Calculated properties

Crystal & Symmetry & Case & Method & Remark & Result \\
\hline
tetragonal CaSi$_{2}$ & - & r2SCAN structure & DFT-PBEsol & - & G/A (ballistic) across (001) 0.267 ×10¹⁵ S/m²; G/A (ballistic) across (100) 0.365 ×10¹⁵ S/m²; G/A (ballistic) across (110) 0.399 ×10¹⁵ S/m²; G/A (ballistic) across (101) 0.359 ×10¹⁵ S/m²; G/A (ballistic) across (111) 0.397 ×10¹⁵ S/m² \\
Zn and V co-doped wurtzite AlN (4.17% and 2.08% of cation sites, respectively) & - & stress-free, one quasi-random Al45Zn2VN48 cell, single domain & DFT-r2SCAN & not checked against measurements & piezoelectric stress coefficient e$_{33}$ 1.45 C/m²; piezoelectric stress coefficient e$_{31}$ -0.55 C/m²; piezoelectric stress coefficient e$_{15}$ -0.28 C/m²; e31,f -0.97 C/m² \\
C & Fd-3m & interstitial F, charge +1 & DFT-HSE06 & from a small supercell, whose images affect the defect strongly; rough, as an atom is too loosely held to be harmonic & on-site IFC of F (softest axis) 5.3 eV/Å²; on-site force constant of F along the intermediate principal axis 24.1 eV/Å²; F self-force constant along the stiffest principal axis 103 eV/Å² \\
formation of MoOF$_{2}$ and CO$_{2}$ from MoO$_{2}$F$_{2}$ and CO by gas-phase O-atom transfer & - & - & PW6B95-D3(BJ)//ωB97X-D3(BJ) & the same calculation in ωB97M-V missed its lab check on transition metals' reaction enthalpies & heat of reaction ΔH at 298 K 54.1 kJ mol⁻¹ \\
4H-SiC & No. 186 & oxygen atom occupying a carbon lattice site neighboring an oxygen atom occupying a carbon lattice site, in its lowest form at each charge & DFT-HSE06 & not checked against measurements & algebraically smallest eigenvalue of P$_{ij}$, the elastic dipole tensor, in the -1 charge state with E$_{F}$ at the valence-band edge (positive if the crystal expands) -1.8 eV; P$_{2}$ (principal elastic dipole components ordered P$_{1}$ ≤ P$_{2}$ ≤ P$_{3}$, positive = expansive), q = -1, E$_{F}$ = E$_{VBM}$ 1.6 eV; maximum principal elastic dipole, charge -1, E$_{F}$ − E$_{VBM}$ = 0 (positive for expansion) 12.3 eV \\
gas-phase reaction SnH3Me → SnH3 + Me & - & - & ωB97M-V//PBE0-D3(BJ) & - & ΔH$_{diss}$(298 K) of the bond 288.4 kJ mol⁻¹; free energy change ΔG for the reaction at 298 K, 1 bar 243 kJ mol⁻¹; free energy change ΔG for the reaction at 500 K, 1 bar 212 kJ mol⁻¹; free energy change ΔG for the reaction at 700 K, 1 bar 182 kJ mol⁻¹ \\
non-crystalline InGaZnO$_{4}$ with 6.9 surface OH groups per square nanometer & - & reaction O-[C3H9Si]* + Ru(EtCp)2 → O-Ru(EtCp)* + [C3H9Si]EtCp (Ru(EtCp)2 = bis(ethylcyclopentadienyl)ruthenium) at a full inhibitor layer of (dimethylamino)trimethylsilane (bound by SiMe3(NMe2) + H* → SiC3H9* + C2H7N; 3.4 per nm²), 1.16 nm² cell, gas at 10 Pa & transition-state theory on rev-vdW-DF2//r²SCAN+rVV10 & not checked against measurements; crowded by its periodic images; from a constrained structure, not a true saddle; one patch of a glass that a learned potential made; the slab has a lower form; with estimated vibrations & log10 of the forward rate constant from the adsorbed state (s⁻¹) at 250 °C -46.3 \\
gallium zinc oxide (amorphous, 5 Ga per 1 Zn) & - & Ga atom (bonded to 5 O at 1.84 to 2.18 Å), defect-free, quenched sample 2 & HSE06 on r²SCAN geometries & such values missed their lab check; a learned potential made the glass; the sign means little, as η is near 1 & nuclear quadrupole coupling constant C_Q of ⁷¹Ga 15.9 MHz \\
the gas-phase addition MoOF4 + NH3 → Mo(NH2)(OH)F4 & - & - & ωB97X-D3(BJ) & - & entropy of reaction at 298 K and 1 bar -140.3 J/(mol K); zero-point vibrational energy contribution to the heat of reaction 7.6 kJ mol⁻¹ \\
m-HfO$_{2}$ & - & lanthanum atom occupying a hafnium lattice site neighboring a missing oxygen atom, charge -2, spin 1/2, on the O site with 3 Hf at a mean 2.08 Å, about C1 symmetry, nucleus: Hf with 7 O at 2.10 to 2.24 Å, 3.27 Å from the atom with the most spin & PBEsol on HSE06 geometries & hardly checked against measurements for such a metal; the orbital term is left out, and may be large; the isotropic part lacks core polarization & A$_{iso}$(¹⁷⁷Hf) -6.93 MHz; dipolar ¹⁷⁷Hf hyperfine coupling constant T (A∥ = a$_{iso}$ + 2T) 4.01 MHz \\
gaseous H2Se & - & name: hydrogen selenide & ωB97X-D3(BJ) & - & Hirshfeld charge of the selenium atom -0.09 e; Hirshfeld charge on each H atom 0.04 e \\
an isolated pair of neutral In and I atoms & - & lowest electronic state found, classical scattering by the repulsive part of the potential, by centre-of-mass energy & scalar-relativistic r²SCAN & not checked against measurements & momentum-transfer cross section at 100 eV 5.66 Å²; momentum-transfer cross section at 300 eV 3.67 Å²; momentum-transfer cross section at 1000 eV 2.09 Å²; momentum-transfer cross section at 3000 eV 1.12 Å² \\